Calculated properties

Q: What does PET-OMAD-S (machine-learned potential) give for TiRh4Al5 in P4/mmm?
A: The bulk modulus is 164 GPa.

Q: What does DFT (LDA) give for a (101) slab of intermetallic Ti₃Ru₂Pt in P4/mmm (8.8 Å slab) (remark: doubtful: it includes the strain energy of another functional's geometry)?
A: The surface energy is 2.91 J/m².

Q: What does DFT (PBEsol) give for neutral Va(C) (site 2 of 5) in zirconium niobium tungsten carbide Zr₂Nb₂WC₅ in Cm (30 atoms per supercell)?
A: The density of states within about 0.4 eV of the Fermi level is 0.299 states/eV per atom.

Task: estimate the DFT (r2SCAN) result for the silver zinc gallium selenide AgZn₂GaSe₄ in Fmm2.
Answer: volume 23.8 Å³ per atom

Task: estimate the DFT (LDA) result for Se(Ga) in orthorhombic LaGaO₃ (site fraction 1/8).
Answer: net spin moment of the cell 1 μB and largest spin moment on one atom 0.603 μB

Q: What does hybrid DFT (HSE06) give for a (110) slab of intermetallic Nb₈Ir in I4/mmm (13.7 Å slab)?
A: The theoretical band gap is 0.00 eV.

Task: estimate the PET-OMat-S (machine-learned potential) result for U₂PN₂ in P3̄m1.
Answer: volume 16.2 Å³ per atom

Q: What does HSE06+D3(BJ) give for the aluminum selenide AlSe in P6₃mc?
A: The theoretical widest gap near the Fermi level is 1.859 eV and the theoretical gap between filled and empty levels is 1.859 eV.

Task: estimate the DFT (r2SCAN) result for Tl(Cd) in Mg₂CdSe₂Te in Cm (site fraction 1/6).
Answer: substitution energy 1.36 eV

Q: What does WC give for Cd₈O₂Se₅S in P1 (remark: doubtful: it includes the strain energy of another functional's geometry)?
A: The energy of formation is -0.68 eV per atom.

Task: estimate the optB88-vdW result for a (001) slab of yttrium ruthenium oxide YRuO₄ in P2₁/c (7.2 Å slab).
Answer: work function 4.65 eV

Q: What does HSE06+D3 give for a sheet of MgS2C2O6F6 in R-3 (2 layers)?
A: The electron affinity is 0.58 eV.